crystal & space group & system & functional & remark & formation energy [eV] \\
\hline
NSc2 & R-3m & neutral vacant nitrogen site (site 1 of 2), 24-atom cell, N-rich & PET-MAD-S 1.6 (machine-learned potential) & - & 4.9 \\
Hf4S4Se6Ti & P3m1 & neutral vacant sulfur site (site 1 of 4), 45-atom cell, from the pure elements & PET-OMat-S+D3(BJ) (machine-learned potential) & - & 3.9 \\
Ga3InP3Sb & Pm & neutral vacant gallium site (next to 4 P), 32-atom cell, from the pure elements & hybrid DFT (HSE06) & doubtful: it includes the strain energy of another functional's geometry & 4.6 \\
Hf3S5Se3Ti & - & neutral vacant hafnium site (site 2 of 3) in a sheet, 36-atom cell, from the pure elements & PET-OMat-S (machine-learned potential) & - & 6.7 \\
Ba2CdTeO6 & Fm-3m & neutral O vacancy, 30-atom cell, from the pure elements & DFT (PBEsol) & - & 3.3 \\
GaIn2N5Sc2 & R3m & neutral gallium-on-indium antisite defect (site 1 of 2), 30-atom cell, from the pure elements & DFT (PBEsol) & - & -0.5 \\
Ca9In4N & P-1 & neutral vacant calcium site (11-fold site), 28-atom cell, from the pure elements & PET-OMAD-S (machine-learned potential) & - & 1.6 \\
AuMnPd2 & P4/mmm & neutral vacant palladium site, 32-atom cell, from the pure elements & DFT (PBEsol) & - & 1.6 \\
SZr2 & P6_3/mmc & neutral krypton at an interstitial site, 24-atom cell, S-rich & hybrid DFT (HSE06) & doubtful: it includes the strain energy of another functional's geometry & 7.9 \\
InNTi3 & Cmmm & neutral indium-on-titanium antisite defect (15-fold site), 30-atom cell, from the pure elements & r2SCAN+SOC & doubtful: it includes the strain energy of another functional's geometry & 2.5 \\
Cu3LiMnS4 & P-43m & neutral copper-on-manganese antisite defect, 36-atom cell, from the pure elements & DFT (r2SCAN) & doubtful: it includes the strain energy of another functional's geometry & 2.0 \\
Cd5Pb2Te7 & P1 & neutral vacant tellurium site (site 7 of 7), 28-atom cell, from the pure elements & TM & doubtful: it includes the strain energy of another functional's geometry & 2.0 \\
ScCu5Ga7 & C2 & neutral C interstitial, 26-atom cell, from the pure elements & DFT (PBEsol) & - & 3.0 \\
GaIn6N8Sc & C2/m & neutral gallium-on-indium antisite defect (site 2 of 3), 32-atom cell, from the pure elements & AM05 & doubtful: it includes the strain energy of another functional's geometry & -0.4 \\
CaCu2AlS4 & I-42m & neutral S-on-Al antisite, 32-atom cell, from the pure elements & vdW-DF3-opt2 & doubtful: it includes the strain energy of another functional's geometry & 4.3 \\
AgF2Na & P6_3/mmc & neutral sodium-on-silver antisite defect, 32-atom cell, from the pure elements & TM & doubtful: it includes the strain energy of another functional's geometry & -3.3 \\
Li2AgBiCl6 & R3 & neutral Bi-on-Li antisite (site 2 of 2), 30-atom cell, from the pure elements & r2SCAN+D3(BJ) & doubtful: it includes the strain energy of another functional's geometry & 3.7 \\
Al8P2As3Sb3 & Cm & neutral As vacancy (site 2 of 3), 32-atom cell, from the pure elements & hybrid DFT (HSE06) & doubtful: it includes the strain energy of another functional's geometry & 4.3 \\
Al6CrHf & P4/mmm & neutral vacant chromium site, 32-atom cell, from the pure elements & MS-PBEl & doubtful: it includes the strain energy of another functional's geometry & 1.4 \\
OZr2 & P-31m & neutral vacant oxygen site (site 2 of 2), 27-atom cell, Zr-rich & PET-OMAD-S (machine-learned potential) & - & -0.2 \\
Ge2HfTa2Zr & I4mm & neutral zirconium-on-tantalum antisite defect, 30-atom cell, from the pure elements & PET-OMat-S (machine-learned potential) & - & 0.1 \\
Hf5Sn4 & P6_3/mcm & neutral vacant hafnium site (7-fold site), 36-atom cell, Hf-rich & hybrid DFT (HSE06) & doubtful: it includes the strain energy of another functional's geometry & 2.0 \\
In2AlN3 & P3m1 & neutral Al vacancy (site 2 of 2), 36-atom cell, from the pure elements & DFT (PBEsol) & - & 8.1 \\
AgAl8CuW2 & P312 & neutral vacant tungsten site (next to 9 Al and 3 Cu), 36-atom cell, from the pure elements & MACE-MPA-0 (machine-learned potential) & - & 1.5 \\
V6AlGe & Pm-3 & neutral V-on-Ge antisite, 32-atom cell, from the pure elements & MACE-MPA-0 (machine-learned potential) & - & 1.4 \\
Pt3S2Se2Te2 & P3m1 & neutral tellurium-on-platinum antisite defect (next to 3 S and 3 Se), 36-atom cell, from the pure elements & MACE-MPA-0 (machine-learned potential) & doubtful: it includes the strain energy of another functional's geometry & 1.8 \\
As2Pd8Pt & P-1 & neutral vacant palladium site (next to 3 As, 8 Pd and 2 Pt), 33-atom cell, from the pure elements & hybrid DFT (HSE06) & doubtful: it includes the strain energy of another functional's geometry & 1.2 \\
Al2As5Ga5Sb2 & P1 & neutral native arsenic interstitial, 28-atom cell, from the pure elements & r2SCAN+D3(BJ) & doubtful: it includes the strain energy of another functional's geometry & 2.9 \\
La3STe2 & P-3m1 & neutral vacant lanthanum site (next to 6 Te), 24-atom cell, from the pure elements & DFT (r2SCAN) & - & 1.4 \\
artroeite (AlF3H2O2Pb) & - & neutral vacant fluorine site (next to 1 Al), 36-atom cell, from the pure elements & DFT (PBEsol) & - & 5.8 \\
HfN7NbZr5 & R3m & neutral vacant zirconium site (site 1 of 5), 42-atom cell, from the pure elements & PET-OMAD-S (machine-learned potential) & - & 2.6 \\
skutterudite Ge12Pt4Th & - & neutral native thorium interstitial, 34-atom cell, from the pure elements & r2SCAN+SOC & doubtful: it includes the strain energy of another functional's geometry & 0.1 \\